Computed values

* monoclinic Ga2O3, Be-In pair (Be_{Ga}–In_{Ga}), charge +1, spin 1, on the Ga site with 4 O at a mean 1.84 Å and the Ga site with 6 O at a mean 2.00 Å, about C1 symmetry, nucleus: Ga with 6 O at 1.91 to 2.16 Å, 2.16 Å from the atom with the most spin: DD-PBE0 on HSE06 geometries (remark: the isotropic part lacks core polarization) isotropic ⁶⁹Ga hyperfine coupling a -16.8 MHz, axial ⁶⁹Ga hyperfine coupling b (A∥ = a + 2b) -0.30 MHz
* wurtzite GaN (space group P63mc), Mn on Ga's site next to Zn on Ga's site, charge 0, spin 3/2, about Cs symmetry, nucleus: Ga with 4 N at 1.93 to 2.00 Å, 3.18 Å from the atom with the most spin: r2SCAN on HSE06 geometries (remark: the isotropic part lacks core polarization; in a test radical the isotropic part was over 25% off the all-electron value) isotropic ⁶⁹Ga hyperfine coupling a 20.3 MHz, axial ⁶⁹Ga hyperfine coupling b (A∥ = a + 2b) 0.96 MHz